First-principles data

HSE06 hybrid DFT gives C on Si's site near the interface of SiO2 on the polar faces of 4H-SiC (model 3) (1.7 Å into the amorphous SiO2 from interface 1, the Si face, (0001), of 4H-SiC against SiO2, at a site bonded to 4 O) (remark: one site in one model) a net spin moment of the cell at charge 0 of 0.00 Bohr magnetons, a shortest interatomic distance from the C atom to a bonded neighbour, O, charge state 0 of 1.361 Å and an IAO charge of the C atom, charge state 0 of 0.79 e.